DFT results

first saddle point on the reaction path for Ga–N bond rupture by HCl in water-solvated GaCl2(H2O)-NH2 (cluster model for GaN), 3 further explicit waters, etchant at 1 mol/L, its parts already together, a path on which the metal first binds the new group; at this point: Ga-Cl forms / ωB97M-V/SMD//B3LYP-D4 / WBI(Ga–N_leaving): 0.45 / bond order (Wiberg) of the nascent Ga–Cl bond: 0.24